Computed values

Q: What does HSE06 give for a-In-Nb-O (In:Nb = 5:1) containing an H_i defect (remark: a learned potential made the glass; probably too shallow; leaves out levels buried in the valence band)?
A: The standard deviation across sites of the occupied Kohn–Sham hydrogen level, in the -1 charge state is 0.12 eV.